DFT results

LaPd₂Sb₂ (P4/nmm, #129), Sr_La defect, 1 of 6 replaced by r2SCAN -> density of states within about 0.4 eV of the Fermi level 0.368 states/eV per atom
L12 AgAu₃ by PBEsol -> density of states within about 0.4 eV of the Fermi level 0.290 states/eV per atom
MnCoSn2 (Fm-3m), Pb substituting for Sn, 25% Pb by vdW-DF (remark: not the ground state) -> density of states within about 0.4 eV of the Fermi level 1.001 states/eV per atom, spin polarisation near the Fermi level -49.44 %, net spin moment of the cell 6.944 μB, largest spin moment on one atom 3.166 μB
ZrTi5N6 (C2/m) by r2SCAN -> density of states within about 0.4 eV of the Fermi level 0.394 states/eV per atom
SrCa₃Mg₈ (P3m1, #156) by vdW-DF -> density of states within about 0.4 eV of the Fermi level 0.693 states/eV per atom
ε-Fe2N-type ditungsten carbide, Cᵢ⁰ defect, 27-atom supercell by PBEsol -> density of states within about 0.4 eV of the Fermi level 0.561 states/eV per atom
ThPd₄Al₈ (C2/m, #12), Fe_Pd defect, 1 of 8 replaced by PBEsol -> density of states within about 0.4 eV of the Fermi level 0.391 states/eV per atom
ZrTa7C8 (P2/m), N substituting for C (site 1 of 4), 12.5% N by r2SCAN -> density of states within about 0.4 eV of the Fermi level 0.287 states/eV per atom
HfMoN₂ (P3m1, #156), Na_Hf defect, 1 of 9 replaced by PBEsol -> density of states within about 0.4 eV of the Fermi level 0.508 states/eV per atom
Sn₂Si₄C₃Ge₃ (Pmm2, #25), Al_Si defect (next to 4 Ge), 1 of 8 replaced by PBEsol -> density of states within about 0.4 eV of the Fermi level 0.119 states/eV per atom
Sr₂Ni₂SiGe (Pmm2, #25) by r2SCAN -> density of states within about 0.4 eV of the Fermi level 0.774 states/eV per atom
Hf₂ZrSn₃Se₁₂, ultrathin sheet by PBEsol -> density of states within about 0.4 eV of the Fermi level 0.223 states/eV per atom
iron(III) sulfide (R3̄c, #167), (0001) surface plane, slab thickness = 7.0 Å by PBE (remark: doubtful) -> density of states within about 0.4 eV of the Fermi level 1.226 states/eV per atom
Ni₂PAs (C2/m, #12), V_As⁰ defect, 32-atom supercell by r2SCAN -> density of states within about 0.4 eV of the Fermi level 0.461 states/eV per atom
TiZrCN (R3m, #160), Hf_Zr defect, 1 of 7 replaced by WC -> density of states within about 0.4 eV of the Fermi level 0.299 states/eV per atom
PtTl₂ (I4/mcm, #140) by r²SCAN+SOC -> density of states within about 0.4 eV of the Fermi level 0.406 states/eV per atom
Ba₂YCu₃O₈ (P4/mmm, #123), V_Cu⁰ defect (6-fold site), 28-atom supercell by r2SCAN -> density of states within about 0.4 eV of the Fermi level 0.602 states/eV per atom
Mo₃B₂ (P4/mbm, #127), V_Mo⁰ defect (6-fold site), 30-atom supercell by r²SCAN+D3(BJ) -> density of states within about 0.4 eV of the Fermi level 0.461 states/eV per atom
Y₂PBr₃ (P4/mmm, #123) by r2SCAN (remark: doubtful) -> density of states within about 0.4 eV of the Fermi level 0.217 states/eV per atom
FeB-type YNi, La_Y defect, 1 of 16 replaced by LDA -> density of states within about 0.4 eV of the Fermi level 0.764 states/eV per atom
Ta3WC2 (P3m1) by SCAN -> density of states within about 0.4 eV of the Fermi level 0.305 states/eV per atom
δ-tungsten mononitride (P6̄m2, #187), O_N defect, +0.8% equibiaxial strain parallel to (0001), O doping level 25% by LDA -> density of states within about 0.4 eV of the Fermi level 0.469 states/eV per atom
C11b Cr2Al (I4/mmm) by AM05 -> density of states within about 0.4 eV of the Fermi level 0.767 states/eV per atom
TaNb₂C₃ (I4/mmm, #139), V_C⁰ defect (next to 2 Nb and 4 Ta), 30-atom supercell by SCAN -> density of states within about 0.4 eV of the Fermi level 0.362 states/eV per atom
TiCoSi (P6̄2m, #189), As_Si defect (next to 6 Co and 3 Ti), with 16.7% arsenic by BLYP -> density of states within about 0.4 eV of the Fermi level 0.854 states/eV per atom
RuNiPtAl₃ (C2/m, #12) by SCAN -> density of states within about 0.4 eV of the Fermi level 0.348 states/eV per atom
Mg₂AgAu (P4/mmm, #123) by PBEsol -> density of states within about 0.4 eV of the Fermi level 0.287 states/eV per atom
zirconium (Cmcm, #63) by PW91 -> density of states within about 0.4 eV of the Fermi level 1.131 states/eV per atom
niobium diselenide (P6₃/mmc, #194), V_Se⁰ defect, 24-atom supercell by PBE+D3(BJ) (remark: doubtful) -> density of states within about 0.4 eV of the Fermi level 0.574 states/eV per atom
rocksalt yttrium arsenide, V_Y⁰ defect, 32-atom supercell by LDA -> density of states within about 0.4 eV of the Fermi level 0.272 states/eV per atom
WTiC₂ (P6̄m2, #187) by r²SCAN+SOC -> density of states within about 0.4 eV of the Fermi level 0.370 states/eV per atom
Zn₂Al₅ (C2/m, #12) by LDA -> density of states within about 0.4 eV of the Fermi level 0.379 states/eV per atom